First-principles data

monoclinic NbV2Mo3Si2 [No. 5] / PET-MAD-S 1.6 (machine-learned potential) / V3Mo3Si2–Nb3Mo3Si2 mixing energy (R32 endmembers as reference): 26.78 meV atom⁻¹